DFT results

Within optB88-vdW, Ga1 In1 N4 Zn1 Zr1 (space group Pm) is found to have an electron effective mass m* of 0.17 m_0. Ge1 I1 K1 O6 (space group P312) was studied in LAK, where its electron effective mass m* equals 0.56 m_0.